First-principles data

[DFT (PBEsol)] Ba2Ga4Te3Se5 (Pm): atomic volume = 30 A^3/atom
[DFT (PBEsol)] La2NiZn (Amm2), at 4.5 gigapascals: theoretical energy band gap = 0.0 eV
[OFR2] TaNbGe (Fmmm), under uniaxial strain of +2% in the [001] direction: atomic volume = 17 A^3/atom
[G0W0+BSE] ZnPbF6 (R-3): electron–hole binding energy of the lowest direct excitonic state = 1.005 eV, index of refraction at 589 nm (excitons included) = 1.585
[rev-vdW-DF2] As2Se3 (arsenic(III) selenide) (P-3m1): lowest ω_opt(Γ) (< 0 if imaginary) = 65.75 cm^-1
[DFT (PBEsol)] Pb3SnO6 (R-3), under uniaxial strain of +1% in the [11-20] direction: E(ε) − E(0) = 0.592 meV/atom, stress along the uniaxial loading direction (positive for tension) = 1.329 GPa
[DFT-LDA] La2Ir2Zn (Immm) (remark: doubtful: it includes the strain energy of another functional's geometry): formation energy = -0.6 eV/atom
[SG4] perovskite lanthanum lutetium oxide (remark: without LO-TO splitting): top zone-centre optical mode = 624 cm^-1
[DFT-LDA] Ga2AlSbAs2 (Cm): electron band mass = 0.05 mₑ
[HSE06 hybrid DFT] SrClBr (R-3m): atomic volume = 31 A^3/atom
[PBEsol on HSE06 bands + spin-orbit coupling] chalcopyrite MgSiAs2 (I-42d): spherically averaged electron mobility μ_n (300 K) = 487.8 cm²/Vs, basal-plane component of the electron mobility tensor at 300 K = 528.3 cm²/Vs, electron mobility (∥ c, 300 K) = 406.7 cm²/Vs, directionally averaged hole mobility at 300 K = 422.3 cm²/Vs, basal-plane μ_p at 300 K = 324.7 cm²/Vs, mobility of holes in the c direction at 300 K = 617.5 cm²/Vs
[GAM] Cs2KRbS2 (P-4m2): atomic volume = 43 A^3/atom
[rev-vdW-DF2] In2Ga3N5 (Imm2): hole effective mass (harmonic mean over directions) = 0.922 mₑ
[r2SCAN meta-GGA] Sc3In2GaN6 (P3m1): hole effective mass (harmonic mean over directions) = 0.696 mₑ
[r2SCAN meta-GGA] BaMgGe (Pnma) (remark: doubtful): unit-cell parameter c = 8.696 angstrom
[r²SCAN+D3(BJ)] SrCaI4 (P2/m), (100) biaxial strain, ε_∥ = +2%, ε_⊥ = 0: lowest ω_opt(Γ) (< 0 if imaginary) = 35.11 cm^-1
[DFT (PBEsol)] Sc3CuAl2 (P4/mmm): formation energy = -0.4 eV/atom
[r2SCAN meta-GGA] Mg2NiAg (P4/mmm): basal-plane ρλ = 8.414 10⁻¹⁶ Ω m², c-axis resistivity–mean free path product = 9.350 10⁻¹⁶ Ω m²
[optB88-vdW] HfZr2S4Se2 (P-3m1): atomic volume = 23 A^3/atom
[r2SCAN meta-GGA] ZnGa2HfN4 (I-42m) (remark: without LO-TO splitting): top zone-centre optical mode = 741 cm^-1
[DFT (PBEsol)] K2Na2TiTe4 (C222): lowest ω_opt(Γ) (< 0 if imaginary) = -25.52 cm^-1
[rVV10] Hg3ZnSe2Te2 (R3m): formation energy = -0.2 eV/atom
[rev-vdW-DF2] Ti4CO (P2/m): atomic volume = 12 A^3/atom
[HSE06 hybrid DFT] thortveitite-type scandium pyrosilicate, under uniaxial strain of +0.5% in the [001] direction: theoretical energy band gap = 6.4 eV